Computed values

Ca7N (R-3) by r²SCAN+rVV10 => volume 34.6 Å³ per atom
Pb₂K₂Si₂O₇ (P3̄m1) by r²SCAN => volume 16.3 Å³ per atom
Ca₂Tl₂O₅ (Cmcm) by PBE => volume 14.5 Å³ per atom
BeMn₂As₂ (P4₂/nmc) by r²SCAN+rVV10 => volume 17.7 Å³ per atom
VCs₂F₆ (I4/mmm) by r²SCAN => volume 20.2 Å³ per atom
Co₂Fe₂Y (I4/mmm) by r²SCAN => volume 15.1 Å³ per atom
BaFeO₄B (P6̄) by r²SCAN => volume 13.2 Å³ per atom
RbHgP (P63/mmc) by HSEsol => volume 29.0 Å³ per atom
MgRa₂S₃ (Pnma) by r²SCANh => volume 29.7 Å³ per atom
Na3U2Sb3 (P63/mcm) by PBE => volume 28.9 Å³ per atom
Ba₄Sb₃ (I4̄3d) by r²SCAN => volume 41.6 Å³ per atom
CsKMo2F6 (F-43m) by r²SCAN+U => volume 19.1 Å³ per atom